Simulation summary

amorphous Si$_3$N$_4$ with surface densities of 4.3 NH$_2$ and 4.3 NH per nm², reaction WCl5 → WCl5* (in which the surface's Si-N bond parts), 1.16 nm² supercell
functional: r2SCAN+rVV10
remark: this method missed its lab check on barriers; includes a surface proton's move; its edge-sharing tetrahedra may be unusually reactive; one patch of a glass that a learned potential made; the slab has a lower form
activation barrier from the adsorbed state: 1.23 eV

methylated amorphous SiO2 (a model of SiOCH), with 2.8 Si-CH3 and 1.4 OH per nm², carrying the product of O-H* + Ru(C6H6)(chd) → O-Ru(C6H6)(chd·H)*, reaction Ru(C6H6)(chd·H)* + H2 → Ru(chd·H)(H2)* + C6H6 (with further changes of bonds), 1.45 nm² cell
functional: rev-vdW-DF2//r2SCAN+rVV10
remark: not checked against measurements; a lower path may exist; one patch of a glass that a learned potential made; the slab may have a lower form
activation barrier from the adsorbed state: 1.24 eV
E$_{TS}$ − E(separated reactants): 1.17 eV